Simulation summary

amorphous In-Ga-Zn oxide (In:Ga:Zn = 4:1:1), In atom (bonded to 6 O at 2.14 to 2.28 Å), defect-free, quenched sample 2 by HSE06 on r2SCAN geometries (remark: such values missed their lab check, which had only other elements; a learned potential made the glass) => ¹¹⁵In quadrupolar coupling constant C_Q -168 MHz
monoclinic zirconia (space group P21/c, No. 14), Mo dopant on a Zr site (Mo(Zr)), total magnetic moment 1 μB for q = +1 and 2 μB for q = 0 by HISS (remark: such values missed their lab check) => E_rel (q = +1, from the q = 0 geometry) 1.07 eV, HR factor, q = +1, starting at the q = 0 geometry 19, 1D effective phonon energy ħΩ, charge +1, +1/0 CCD 50 meV, E_rel (q = 0, from the q = +1 geometry) 1.16 eV, HR factor, q = 0, starting at the q = +1 geometry 21, 1D effective phonon energy ħΩ, charge 0, +1/0 CCD 49 meV
gas-phase dissociative ionization e⁻ + InH2(OSiMe3) → InH2⁺ + OSiMe3 + 2 e⁻ by ωB97M-V//ωB97X-D3(BJ) (remark: not checked against measurements) => thermochemical threshold at 0 K 10.77 eV
the gas-phase ion-pair formation e⁻ + Bi(NMe2)2 → Bi(NMe2)⁺ + NMe2⁻ + e⁻ by r2SCAN-D4//ωB97X-D3(BJ) (remark: not checked against measurements) => thermochemical threshold at 0 K 7.71 eV
RuO4 adsorbed on Al-terminated RuAl(100) precovered with 4.7 C2H5 per nm², 1.07 nm² cell by r2SCAN+rVV10//rev-vdW-DF2 (remark: the same calculation in rev-vdW-DF2 missed its lab check on clean surfaces; the layer rearranges into a higher form than its reference, and a lower one may exist; the surface itself rearranges) => E_ads − E_ads(clean surface), positive if weaker 1.34 eV
clean (0001) surface of ruthenium, reaction [C5H7O2]* + HfCp2Cl2 → Cl* + [C5H7O2]Hf(C5H5)2Cl* (HfCp2Cl2 = dichlorobis(cyclopentadienyl)hafnium) at a full inhibitor layer of acetylacetone (enol) (bound by Hacac → C5H7O2* + ½ H2; 2.5 per nm²), 1.57 nm² of surface per supercell by rev-vdW-DF2//r2SCAN+rVV10 (remark: not checked against measurements; an unconfirmed saddle) => ΔE‡ relative to the separated reactants 0.20 eV, activation energy Ea referenced to the adsorbed state 1.04 eV
the gas-phase reaction TiCl3(Me-amd) → TiCl2(Me-amd) + Cl, Me-amd: N,N'-dimethylacetamidinato by ωB97M-V//PBE0-D3(BJ) => BDE at 298 K 306.7 kJ/mol, ΔG_rxn at 298 K and 1 bar 268 kJ/mol, ΔG_rxn at 500 K and 1 bar 241 kJ/mol, ΔG_rxn at 700 K and 1 bar 214 kJ/mol
bare Cu(111) versus methylated amorphous SiO2 (a model of SiOCH), with 2.8 Si-CH3 and 1.4 OH per nm², initial uptake of bis(cyclopentadienyl)ruthenium after the inhibitor acetylacetone (enol) (100 Pa; a layer with a one-molecule gap in each cell wherever it stays), precursor at 10 Pa by transition-state theory on optB88-vdW//r2SCAN+rVV10 (no better than guessing on published processes) (remark: r2SCAN+rVV10 missed its lab check on sticking probabilities; first steps on ideal surfaces, not a film's selectivity; one patch of a glass that a learned potential made; the slab may have a lower form; this approach missed its lab check on selectivity; uptake on Cu(111) is rough; uptake on SiOCH may be too low) => log10(R_Cu(111)/R_SiOCH) for uptake at 150 °C 11.2, log10(R_Cu(111)/R_SiOCH) for uptake at 250 °C 8.3, log10(R_Cu(111)/R_SiOCH) for uptake at 350 °C 6.5
N_O in amorphous Ga-Zn oxide (Ga:Zn = 5:1), at an O site with original Ga–O bond lengths of 1.84, 1.92 and 1.96 Å by DD-PBE0 (remark: a learned potential made the glass; not checked against measurements, and a related check on crystals missed; a single hole may be bound too weakly; one site in one model) => trap depth Ec − Et (+1/0) 2.52 eV, trap depth Ec − Et (0/-1) 1.81 eV, trap level Et − Ev (+1/0) 2.43 eV, trap level Et − Ev (0/-1) 3.14 eV
zinc-blende SiGe (space group F-43m), Cu on Si's site, an ordered alloy, charge 0, spin 1/2, about Cs symmetry, nucleus: Cu with 4 Ge at 2.33 to 2.39 Å, part of the defect, 2.39 Å from the atom with the most spin by PBEsol on HSE06 geometries (remark: not checked against measurements; not the lowest state that a search found; not HSE06's ground state; probably depends on the cell's size; a mean over unlike nuclei or directions; sensitive to the k-mesh; rough, as it's sensitive to the k-mesh; the sign means little, as η is near 1) => ⁶³Cu quadrupole coupling constant CQ 30.1 MHz
Cu (space group Fm-3m), cleavage through a sheet of Hf on Cu sites in the (111) plane, 4.52 Hf per nm² or 1 per 4 primitive cells of the plane, neutral cell, cut between atomic planes 2.06 Å apart by r2SCAN+rVV10 on r2SCAN geometries (remark: not checked against measurements) => relaxed work of separation W_sep (both surfaces combined) 3.35 J/m^2
Σ27 (115)[1-10] symmetric tilt grain boundary in fluorite CoSi2 by r2SCAN + Landauer transport (remark: this method missed its lab check on pure metals' clean boundaries) => ASR (area-specific resistance) 1.33 fΩ m², average electron reflection coefficient 51.5 %, G/A (Landauer) 0.3856 ×10¹⁵ S/m²